Task: estimate the r²SCAN+rVV10 with HSE06 band edges result for Fm-3m PbS(100) on P63/mmc InGaO3(11-20).
Answer: hole barrier from PbS into InGaO3 2.61 eV